Simulation summary

compound  case  method  remark  ε(+1/0) relative to the valence band maximum of bixbyite In2O3 [eV]  ε(+1/-1) relative to the valence band maximum of bixbyite In2O3 [eV]  ε(0/-1) relative to the valence band maximum of bixbyite In2O3 [eV]
H_i near the a-Al2O3/bixbyite In2O3(001) interface  site in a-Al2O3 at 4.9 Å from interface no. 2, bound to 1 O in the +1 state and to 2 Al in the -1 state  r2SCAN  one site in one model; one charge is only metastable; the same calculation in HSE06 missed its lab check  4.44  3.10  1.76